Within HSE06 ΔSCF on r2SCAN+rVV10 geometries, a C atom (in a molecule with no bond to the surface; bonded to 3 H and N; one of 8 alike) of intact adsorbed Zr(NMe2)4 on α-cristobalite SiO2(101) surface with 4.9 single silanol groups per nm² (areal coverage of 0.61 per square nanometer) (remark: its lab check passed, but had no case like this; at best metastable, as a reacted form is lower) is found to have a core-level C 1s binding energy (from the vacuum level of the adsorbate-free surface, calibrated to one measured line) of 291.32 eV.